Simulation summary

| crystal | symmetry | system | method | remark | result |
|---|---|---|---|---|---|
| (VO)2P2O7 | Pbcn | at 300 K | r²SCAN+U | - | lattice thermal conductivity 7.1 W/(m K); isotopically pure lattice thermal conductivity 7.2 W/(m K); lattice thermal conductivity in 100 nm grains 4.4 W/(m K); lattice thermal diffusivity 3.1 mm²/s; isochoric heat capacity 2.33 MJ/(m³ K); heat capacity weighted anharmonic linewidth percent of frequency 1.7 |
| BaAu2SiSe3S | P1 | at 600 K | r²SCAN+rVV10 | - | lattice thermal conductivity (a) 0.82 W/(m K); lattice thermal conductivity (b) 0.48 W/(m K); lattice thermal conductivity (c) 0.51 W/(m K) |
| AgCuHgGeSe4 | I-4, no. 82 | absolute temperature 300 K | r²SCAN+rVV10 | - | lattice thermal conductivity 0.61 W/(m K); isotopically pure lattice thermal conductivity 0.62 W/(m K); lattice thermal conductivity in 100 nm grains 0.52 W/(m K); lattice thermal diffusivity 0.37 mm²/s; isochoric heat capacity 1.63 MJ/(m³ K); heat capacity weighted anharmonic linewidth percent of frequency 6.0 |
| Zr3AlC2 MAX phase | P63/mmc, no. 194 | absolute temperature 600 K | DFT (r2SCAN) | metallic, and in good metals electrons carry most of the heat; by r2SCAN, their part is 23 W/(m K) at 300 K; the lattice part leaves out scattering by electrons, so may be too high | lattice thermal conductivity (a) 4.9 W/(m K); lattice thermal conductivity (b) 4.9 W/(m K); lattice thermal conductivity (c) 2.6 W/(m K) |
| Ga2TeS2 | Cc, no. 9 | absolute temperature 600 K | r²SCAN+rVV10 | - | lattice thermal conductivity (a) 1.9 W/(m K); lattice thermal conductivity (b) 1.6 W/(m K); lattice thermal conductivity (c) 2.6 W/(m K) |
| TlV3O8 | P21/m | at 300 K | DFT (r2SCAN) | - | lattice thermal conductivity 1.2 W/(m K); isotopically pure lattice thermal conductivity 1.2 W/(m K); lattice thermal conductivity in 100 nm grains 1.1 W/(m K); lattice thermal diffusivity 0.53 mm²/s; isochoric heat capacity 2.23 MJ/(m³ K); heat capacity weighted anharmonic linewidth percent of frequency 3.8 |
| KAlTe2 | I4/mcm | at 600 K | r²SCAN+rVV10 | - | lattice thermal conductivity 1.1 W/(m K); isotopically pure lattice thermal conductivity 1.1 W/(m K); lattice thermal conductivity in 100 nm grains 0.94 W/(m K); lattice thermal diffusivity 0.86 mm²/s; isochoric heat capacity 1.29 MJ/(m³ K); heat capacity weighted anharmonic linewidth percent of frequency 3.9 |
| Al2BiP | I-42d, no. 122 | absolute temperature 600 K | r²SCAN+rVV10 | - | lattice thermal conductivity 9.5 W/(m K); isotopically pure lattice thermal conductivity 9.5 W/(m K); lattice thermal conductivity in 100 nm grains 3.3 W/(m K); lattice thermal diffusivity 6.0 mm²/s; isochoric heat capacity 1.58 MJ/(m³ K); heat capacity weighted anharmonic linewidth percent of frequency 1.4 |